Task: estimate the r2SCAN result for Sc₅GeSeS₄ [C2/m].
Answer: V/N 20.3 Å^3/atom

Q: What does MACE-MPA-0 (machine-learned potential) give for Sr5N2Se2 [C2/m] (+3% biaxial strain in the (001) plane)?
A: The E(ε) − E(0) is 12.63 meV per atom and the direction-averaged in-plane stress σip (positive for tension) is 2.400 GPa.

Q: What does optB86b-vdW+U give for chalcopyrite CuAlSe₂ [I4̄2d] (+3% biaxial strain in the (100) plane)?
A: The electron band mass is 0.13 m₀.

Q: What does PET-OMat-S (machine-learned potential) give for Ca₂Co₃P [R3̄m]?
A: The V/N is 14.9 Å^3/atom.

Task: estimate the r2SCAN result for LuAlC [Cmcm].
Answer: formation enthalpy -0.61 eV per atom

Task: estimate the PBEsol result for LaDyNi₄Ga₂ [P6̄m2].
Answer: theoretical density 8.373 g/cm3, avg. NN distance rNN 2.510 Å, unit-cell edge length a 4.120 Å, c lattice constant 9.113 Å and mean distance d_avg of the 14 nearest atoms from the Dy site 3.017 Å

Task: estimate the PBEsol result for BaRu₂Ga₅ [Immm].
Answer: V/N 19.2 Å^3/atom

Task: estimate the DD-r2SCANH+SOC result for ordered Mg₀.₆Zn₀.₃Hg₀.₁S₀.₂Te₀.₈ [Cm] (-2% biaxial strain in the (100) plane).
Answer: calculated Eg^dir 1.269 eV